| crystal | symmetry | case | theory | remark | electron work function [eV] |
|---|---|---|---|---|---|
| tetragonal YCoSi(100) surface | P4/nmm, No. 129 | 3.9 Å slab | BEEF-vdW | - | 3.54 |
| tetragonal SrRuPF(100) surface | P4/nmm, No. 129 | 8.0 Å slab | vdW-DF3-opt1 | - | 3.76 |
| AgAuCuSn | P3m1 | (11-20) surface, 4.2 Å film | r2SCAN+D3(BJ) | doubtful | 4.33 |
| MgNi2Ga | - | film, in (110) orientation,, ~8 Å thick, outermost Ga replaced by Sn | DFT-LDA | - | 4.09 |
| TiNbMo2N4 | P-6m2 | (11-20) surface, 4.3 Å film | vdW-DF-cx | - | 3.54 |
| monoclinic SrMg3SnN4(010) surface | Cm, No. 8 | 5.2 Å slab | DFT (PBEsol) | doubtful | 3.86 |
| trigonal Hf2Pd3In(10-10) surface | P-3m1, No. 164 | 12.0 Å slab | r2SCAN+rVV10 | - | 4.27 |
| monoclinic La2Fe2P2N(110) surface | C2/m, No. 12 | 6.9 Å slab | DFT (PBEsol) | - | 2.32 |